DFT results

Crystal; Space group; Case; Theory; Remark; Result
Sr2Zn3As2O2; I4/mmm; -; r2SCAN; -; net magnetization 0.00 μ_B/atom
Mo3Si4; I4/mmm; single copper impurity atom; r2SCAN; -; "dissolution energy of copper 1.14 eV; heat of solution of copper at its solubility limit 1.14 eV; volume change per Cu solute atom -0.3 Å³; change in heat of solution ΔH_sol on going from the elemental reference to saturation 0.00 eV"
Ga2SiSe; I-42d; -; HSE06; -; "hole Fermi surface complexity factor (HSE06) 1.1; HSE06 hole effective mass along the lightest direction 0.57 m_e; HSE06 hole effective mass along the heaviest direction 0.70 m_e; smallest HSE06-calculated vertical energy distance from the hole band to the next band near the VB edge 0.04 eV; assured N_v*K* for holes (HSE06) 1.1; assured hole density-of-states effective mass (HSE06) 0.66 m_e"
C15 Laves phase CeIr2(111); -; -; r2SCAN; -; "ΔE_H2O* (r2SCAN) -0.88 eV; ΔE_NH3* (r2SCAN) -0.84 eV; r²SCAN relative adsorption energy ΔΔE_ads(H2O − NH3) -0.039 eV"
ThHfZr2N4; R3m; neutral nitrogen vacancy (V_N); r2SCAN; -; net magnetic moment of the vacancy supercell relative to the pristine supercell 0.00 Bohr magnetons
Zr2Se2S(010); C2/m; -; r2SCAN; -; E_vac − E_F 4.27 eV
ordered In2Se0.5S2.5; Imma; -; r2SCAN; -; electronic part of the relative permittivity at the r²SCAN level 6.67
half-Heusler LiBeSb; F-43m; (331) surface; r2SCAN+rVV10; -; surface formation energy 0.95 J/m2
CaB4O6F2; P-1; -; r2SCAN; -; "Wulff shape elongation 1.211; ECS flatness 2.13; Wulff area fraction of the main facet family 51 %; area-averaged γ of the equilibrium crystal shape (ECS) 0.53 J/m2; formation energy ΔE_f for a 5 nm crystallite -2.887 eV per atom; sphericity of the Wulff shape 0.77"
Ag3InI6; P21; (001) surface; r2SCAN+rVV10; -; surface formation energy 0.12 J/m2
ordered CuIn0.875Ga0.125SeS; C2; -; HSEsol; -; "density 5.36 g/cc; decomposition energy (negative if stable) 11 meV/atom"
La3Cu4Sn4; Immm; -; r2SCAN; -; average volume per atom 22.9 Å³ per atom
anatase-type ZrO2; I41/amd; neutral oxygen vacancy (V_O); r2SCAN; -; net magnetic moment of the vacancy supercell relative to the pristine supercell 0.00 Bohr magnetons
Mg3Hg2Te5; I-4m2; -; r2SCAN+rVV10; -; net magnetization 0.00 μ_B/atom
V5Al2C3; R-3m; -; r2SCAN; -; average volume per atom 11.2 Å³ per atom
ordered CdGe0.5Si0.5P2; I-4; interstitial cobalt atom (Co_i); r2SCAN, against HSE06's band edges; -; "defect donor level below the conduction band edge 1.18 eV; acceptor transition level relative to the valence band maximum 1.63 eV; energy separation between the deepest defect level and the nearest band edge 0.90 eV"
Hf5GaSn3; P63/mcm; -; r2SCAN; -; "density 11.78 g/cc; decomposition energy (negative if stable) -57 meV/atom; cohesive energy per atom 5.47 eV per atom; density of states at the Fermi level 0.53 per eV per atom"
chalcopyrite MgGeP2; -; -; r2SCAN; -; E_f -0.40 eV per atom
Bi5Fe2O12; C2/m; -; r2SCAN+U; -; "density 8.65 g/cc; decomposition energy (negative if stable) 57 meV/atom; density of states at the Fermi level 0.27 per eV per atom"
SrAl2Ge2O8; P-3; -; HSE06; -; "calculated minimum direct energy gap 5.86 eV; calculated E_g^SOC 5.73 eV; density 3.61 g/cc; decomposition energy (negative if stable) -14 meV/atom"
Sc7Sb2Te2(010); Imm2; -; r2SCAN+rVV10; -; surface formation energy 0.92 J/m2
FeGa7Al24N32; Cm; -; r2SCANh; the magnetic order is undecided; "maximum local magnetic moment 3.70 Bohr magnetons; saturation magnetization 0.09 T"
r-TiAl2; -; interstitial oxygen atom (O_i); r2SCAN; -; "binding energy E_b of one inserted O atom 2.59 eV; ΔV_rel(O_i) 6.8 Å³; O-induced change in net cell magnetic moment (one atom added) 0.00 Bohr magnetons"
Cs3RbEu4Mo8O32; C2; -; HSE06; -; calculated energy band gap 3.14 eV
Ta11Ir4; P42/mnm; -; r2SCAN; -; calculated energy band gap 0.00 eV
Ti7Ta8CoC16; P-1; -; r2SCAN; -; E_f -0.75 eV per atom
CdBe4Te5; I-4; carriers: holes; HSE06 with spin-orbit coupling where it matters, averaged at 300 K, over all directions; -; HSE06 mean hole effective mass m_h* 0.44 m_e
CaZn2Al2; I4/mmm; (213) surface; r2SCAN; -; surface formation energy 1.17 J/m2
NdCu3S3; P-31m; -; r2SCAN; 4f moments left out; net magnetization 0.00 μ_B/atom
Sc2Fe3Ru; P63/mmc; -; r2SCAN; -; average volume per atom 15.1 Å³ per atom
Sr8Ga7(111); P213; -; r2SCAN; -; surface formation energy 0.67 J/m2
Bi12Sc11InO48; C2; -; r2SCANh; -; average volume per atom 12.5 Å³ per atom